MgZnSe2 (P-4m2), In on Zn's site, an ordered alloy / DD-RSH-CAM / distance between In and its nearest neighbor Se in the +1 charge state: 2.57 angstrom / displacement of In from the lattice site in charge state +1: 0.01 angstrom / distance between In and its nearest neighbor Se in the 0 charge state: 2.71 angstrom / displacement of In from the lattice site in charge state 0: 0.02 angstrom / distance between In and its nearest neighbor Se in the -1 charge state: 2.82 angstrom / displacement of In from the lattice site in charge state -1: 0.73 angstrom